Computed values

tetragonal Rb2YbMgSb2 (P-4m2) | r²SCAN+rVV10 | mean Bader atomic volume of rubidium: 32.7 Å³ | mean Bader atomic volume of ytterbium: 19.9 Å³ | mean Bader atomic volume of magnesium: 9.3 Å³ | mean Bader atomic volume of antimony: 61.4 Å³
rhombohedral Ca4In2Al (R-3m) | r²SCAN | mean Bader atomic volume of calcium: 17.3 Å³ | mean Bader atomic volume of indium: 56.2 Å³ | mean Bader atomic volume of aluminum: 34.9 Å³
monoclinic Ba3PdAl10O20 (C2/m) | r²SCAN | mean Bader atomic volume of barium: 23.7 Å³ | mean Bader atomic volume of palladium: 10.6 Å³ | mean Bader atomic volume of aluminum: 3.5 Å³ | mean Bader atomic volume of oxygen: 15.3 Å³
cubic TmBe13 (Fm-3c) | r²SCAN | mean Bader atomic volume of thulium: 14.8 Å³ | mean Bader atomic volume of beryllium: 8.9 Å³